Computed values

crystal	system	functional	remark	result
silanol-terminated SiO2 (α-cristobalite, (101) face) with 4.9 single ≡Si–OH sites per nm²	C atom (in C10H10LaO3; bonded to H, O and 2 C; one of 2 alike) of the adsorbed product of the step O-La(C5H5)2* + O3 → O-La(C5H5)(C5H5O3)* (earlier: LaCp3 binds at O-H and loses Cp as CpH), surface coverage 0.61 nm⁻²	r²SCAN ΔSCF on r²SCAN+rVV10 geometries	not checked against measurements; the product may have lower forms; less sure, as electrons probably drifted into a level that the hole pulls down	core-level C 1s binding-energy shift (relative to C bonded to H, 2 C and La in gaseous LaCp3) 1.69 eV; final-state (screening) part of the C 1s shift (relative to C bonded to H, 2 C and La in gaseous LaCp3) -0.21 eV
hydroxylated (-111) face of monoclinic-phase HfO2 bearing 2.3 terminal and 2.3 bridging OH groups per square nanometer	C atom (bonded to 3 H and C; 1.6 Å above the adsorbate-free surface's top heavy atom) of intact adsorbed Hf(NEt2)4, surface coverage 0.57 nm⁻²	HSE06 ΔSCF on r²SCAN+rVV10 geometries	not checked against measurements; at best metastable, as a reacted form is lower	core-level C 1s binding-energy shift (relative to C bonded to 3 H and C in gaseous Hf(NEt2)4) -0.25 eV